First-principles data

Formula & Symmetry & System & Functional & Remark & Bulk modulus K [GPa] \\
\hline
TlNiGaF6 & P312 & - & GGA-PBEsol & - & 45 \\
GdCu2O4 & I41/a & - & GGA-PBEsol & - & 169 \\
ZrTiNi2Si2 & P-4m2 & - & r²SCAN & - & 162 \\
Co2Ni12CuAg & Cmmm & - & SevenNet-0 (machine-learned potential) & - & 194 \\
LaY4 & I4/m & - & r²SCAN & - & 35 \\
Ni7Ge & P-6m2 & - & GGA-PBEsol & - & 221 \\
Zr4Mo3 & C2/m & - & PET-OMat-S (machine-learned potential) & - & 126 \\
AgCuInTe3 & Cm & - & MACE-MPA-0 (machine-learned potential) & - & 39 \\
Y2Al3 & Cmcm & - & PET-OMat-S (machine-learned potential) & - & 58 \\
Fe6AlSi & P4/mmm & - & PET-OMat-S (machine-learned potential) & - & 150 \\
ordered Cd0.2Zn0.8Se0.2Te0.8 & Imm2 & - & SG4 & - & 51 \\
Zn4GeSb3 & Pm-3m & - & GAM & - & 35 \\
ordered Zn0.5Hg0.5S0.75Te0.25 & R3m & - & PET-MAD-S 1.6 (machine-learned potential) & - & 56 \\
HfRuIn5 & P4/mmm & - & PET-OMat-S (machine-learned potential) & - & 82 \\
CdGeZn2O4 & P2/m & - & MACE-MPA-0 (machine-learned potential) & - & 141 \\
NbMoSn2S8 & C2/m & - & MACE-MPA-0 (machine-learned potential) & - & 38 \\
MnAg5 & Cmmm & - & r²SCAN & - & 101 \\
Rb2LiAlH6 & Fm-3m & - & r²SCAN & - & 30 \\
SrIn & Pm-3m & - & HSE12s & - & 29 \\
Ca3Ag2Al & P4/mmm & - & HSE & - & 36 \\
Co2Cu7 & P-31m & - & SevenNet-l3i5 (machine-learned potential) & - & 192 \\
MgHf3C & Pm-3m & - & GGA-PBEsol & - & 142 \\
Ag2CdSnSe3Te & Cm & - & N12 & - & 45 \\
YNi2Zn & Pmma & - & PET-OMat-S (machine-learned potential) & - & 93 \\
V3CrC4 & P4/mmm & - & HSE & - & 352 \\
Fe4Ir2GaGe & P-4m2 & - & r²SCAN & - & 203 \\
Mn4Co3Fe & P4/mmm & - & MEAM (force field) & - & 171 \\
La6HfSc2 & C2/m & C2/m order with 67% unlike pairs & SevenNet-0 (machine-learned potential) & - & 33 \\
NbMnPd6 & P4/mmm & - & MACE-MPA-0 (machine-learned potential) & - & 179 \\
FeCo4Zn5 & P4/mmm & - & SevenNet-l3i5 (machine-learned potential) & doubtful: it relaxed to a cell whose proportions differ from the given one's by over 8% & 144 \\
CaAu5Pb2 & Immm & - & GGA-PBEsol & - & 73 \\
ordered Cd0.25Mg0.75Se & I-42m & - & r²SCAN & - & 51 \\